Computed values

Q: What does HSE06-D3(BJ)//r2SCAN+rVV10 give for the reaction [C2H3O2]* + Ru(chd)(CO)3 → [C2H3O2]Ru(chd)(CO)2* + CO (Ru(chd)(CO)3 = tricarbonyl(1,3-cyclohexadiene)ruthenium) at a full inhibitor layer of acetic acid (bound by AcOH + OH* → C2H3O2* + H2O; 3.4 per nm²), less one molecule per cell, on a-SiO2 with a surface OH coverage of 4.1 per nm² (1.45 nm² cell) (remark: not checked against measurements; from a constrained structure, not a true saddle; one patch of a glass that a learned potential made; the slab has a lower form)?
A: The transition-state energy relative to the separated reactants is 1.14 eV and the activation barrier from the adsorbed state is 1.84 eV.